DFT results

formula, space group, method, computed minimum direct energy gap [eV]
KAlTe2, C2/c, DFT-HSE06, 2.84
PbInF7, No. 14, DFT-HSE06, 4.08